DFT results

r2SCAN+rVV10 run on SrSeO₃ (P2₁/c) finished: valence-band hole effective mass at an angle of 16° to the reciprocal axis a* = 2.2 m_0, hole mass along the b-axis = 13 m_0, hole effective mass at 16° from the c axis = 16 m_0
r2SCAN run on SrBiRhO₆ (P3̄1c) finished: formation enthalpy = -1.4 eV atom⁻¹
r2SCAN run on Cs2PbNb6Cl18 (R-3) finished: band gap Eg neglecting spin-orbit coupling (r2SCAN) = 1.19 eV
r2SCAN+U run on RbBa₂NpO₅ (Immm) finished: V/N = 20 A^3/atom
r2SCAN run on HfVGaN (P3̄m1) finished: Fermi-level DOS projected onto Hf 5d orbitals (per eV per Hf atom) = 0.32, Fermi-level DOS projected onto V 3d orbitals (per eV per V atom) = 0.75, Fermi-level DOS projected onto Ga 4s orbitals (per eV per Ga atom) = 0.011, Fermi-level DOS projected onto Ga 4p orbitals (per eV per Ga atom) = 0.12, Fermi-level DOS projected onto N 2p orbitals (per eV per N atom) = 0.072
r2SCAN run on Nb5Mo4Zn (P4/mmm) finished: spectral extent of optical hyperbolicity = 0.00 eV, average interband ε₂ between 800 and 2500 nm = 58
r2SCAN run on Y₂Te₄SO₁₄ (P1̄) finished: V/N = 14 A^3/atom
r2SCAN+rVV10 run on VAsTe₄ (C2/m) finished: main component Vzz of the EFG tensor at V = 5.67 ×10²¹ V/m², EFG asymmetry (V) = 0.43, magnitude of e²qQ/h at the V site = 7.13 MHz, frequency of the uppermost V NQR line = 1.50 MHz, main component Vzz of the EFG tensor at As = -5.55 ×10²¹ V/m², EFG asymmetry (As) = 0.90
r2SCAN run on Mg₂Ni₃P (P6₃/mmc) finished: intraband plasma frequency = 3.08 eV, root-mean-square Fermi velocity = 2.75 ×10⁵ m/s, resistivity–mean free path product (ρλ) = 16.6 ×10⁻¹⁶ Ω m², smallest principal plasma frequency = 2.57 eV, maximum Drude plasma frequency = 3.92 eV, ρλ product along the best axis = 10.3 ×10⁻¹⁶ Ω m²
r2SCAN run on Na₃Sr₃TcO₈ (R3̄m) finished: first-neighbor distance r(Tc–O) = 1.89 Å, first-neighbor distance r(Sr–O) = 2.41 Å, first-neighbor distance r(Na–O) = 2.47 Å
r2SCAN+rVV10 run on HgBr₂ (P3̄m1) finished: NV (300 K) = 2.3e+20 cm^-3, valence-band separation Ev1 − Ev2 = 0.00 eV
r2SCAN run on CaGe₂NbO₇ (C2) finished: electron band mass = 5.90 m_0